First-principles data

| Compound | System | Functional | Remark | Shortest axis of the pseudocubic unit cell [angstrom] | Intermediate-length cell edge in the pseudocubic setting [angstrom] | Longest pseudocubic lattice constant [angstrom] |
|---|---|---|---|---|---|---|
| antipolar o-HfO2 (Pbca) with Si substituted at 6.25% of the cation sites | clamped to the polar phase's (111) plane at +1% biaxial strain, in its own lowest orientation, one quasi-random Hf30Si2O64 cell | DFT-LDA | not checked against measurements | 4.966 | 5.003 | 5.175 |
| monoclinic (P21/c) HfO2 with La on 3.12% of the cation sites, Gd on 3.12% of the cation sites and compensating vacancies on 1.56% of the O sites | stress-free, one quasi-random Hf30LaGdO63 cell | DFT-LDA | not checked against measurements | 5.072 | 5.169 | 5.234 |
| antipolar o-Hf0.5Zr0.5O2 (Pbca) with Si substituted at 6.25% of the cation sites | clamped to the polar phase's (001) plane at 0% biaxial strain, in its own lowest orientation, one quasi-random Hf15Zr15Si2O64 cell | DFT (PBEsol) | not checked against measurements | 5.018 | 5.037 | 5.283 |
| Si-doped monoclinic ZrO2 (P21/c) with 6.25% of cation sites doped and uncompensated O vacancies on 1.56% of O sites | stress-free, one quasi-random Zr30Si2O63 cell | HSE06 hybrid DFT | not checked against measurements | 5.130 | 5.172 | 5.356 |
| antipolar Pbca phase of Hf0.5Zr0.5O2 with 3.12% of the cations replaced by Gd, another 3.12% by Sc and 1.56% of the O atoms removed for charge compensation | stress-free, one quasi-random Hf15Zr15GdScO63 cell | r²SCAN+rVV10 | not checked against measurements | 5.018 | 5.086 | 5.246 |
| non-polar orthorhombic (Pbcn) HfO2 with uncompensated vacancies on 3.12% of the O sites | stress-free, Hf32O62 cell | DFT-LDA | not checked against measurements | 4.910 | 5.115 | 5.578 |
| antipolar o-Hf0.5Zr0.5O2 (Pbca) with Ce substituted at 6.25% of the cation sites | clamped to the polar phase's (001) plane at 0% biaxial strain, in its own lowest orientation, one quasi-random Hf15Zr15Ce2O64 cell | DFT (PBEsol) | not checked against measurements | 5.040 | 5.061 | 5.260 |
| Y/Nb-codoped Hf0.5Zr0.5O2 in the antipolar Pbca phase, 12.5 cation% Y and 12.5 cation% Nb | stress-free, one quasi-random Hf12Zr12Y4Nb4O64 cell | r²SCAN+rVV10 | not checked against measurements | 5.028 | 5.087 | 5.248 |
| monoclinic ZrO2, space group P21/c, doped with gallium (12.5% of cation sites) and containing 3.12% compensating oxygen vacancies | clamped to the polar phase's (001) plane at 0% biaxial strain, in its own lowest orientation, one quasi-random Zr28Ga4O62 cell | DFT-LDA | not checked against measurements | 5.002 | 5.185 | 5.191 |
| tetragonal (P42/nmc) Hf0.5Zr0.5O2 doped with Sn on 6.25% of the cation sites, plus uncompensated vacancies on 3.12% of the O sites | stress-free, one quasi-random Hf15Zr15Sn2O62 cell | DFT (PBEsol) | not checked against measurements | 5.069 | 5.074 | 5.179 |
| monoclinic (P21/c) Hf0.5Zr0.5O2 with Zn on 3.12% of the cation sites and compensating vacancies on 1.56% of the O sites | clamped to the polar phase's (111) plane at 0% biaxial strain, in its own lowest orientation, one quasi-random Zr16Hf15ZnO63 cell | r²SCAN+rVV10 | not checked against measurements; the monoclinic phase is strongly distorted | 5.068 | 5.174 | 5.387 |
| monoclinic ZrO2, space group P21/c, doped with boron (12.5% of cation sites) and containing 3.12% compensating oxygen vacancies | stress-free, one quasi-random Zr28B4O62 cell | DFT-LDA | not checked against measurements | 5.097 | 5.129 | 5.245 |
| tetragonal P42/nmc ZrO2 with Y and Mo substituting 12.5% and 6.25% of the cations, respectively | stress-free, one quasi-random Zr26Y4Mo2O64 cell | HSE06 hybrid DFT | not checked against measurements; the tetragonal cell is distorted, and is tetragonal only on average | 5.108 | 5.125 | 5.224 |
| Nd-doped, O-deficient tetragonal Hf0.5Zr0.5O2 (P42/nmc) with Nd on 18.8% of cation sites and compensating vacancies on 4.69% of O sites | stress-free, one quasi-random Hf13Zr13Nd6O61 cell | HSE06 hybrid DFT | not checked against measurements; the tetragonal cell is distorted, and is tetragonal only on average; nearer to cubic than to tetragonal | 5.169 | 5.179 | 5.197 |
| monoclinic (P21/c) ZrO2 with N on 3.12% of the anion sites and H on 3.12% of the anion sites | stress-free, Zr32O60N2H2 cell | DFT-LDA | not checked against measurements | 5.101 | 5.168 | 5.257 |
| orthorhombic Pca2₁ HfO2 | clamped to the polar phase's (011) plane at +1% biaxial strain, in its own lowest orientation | r2SCAN meta-GGA | not checked against measurements | 5.032 | 5.068 | 5.299 |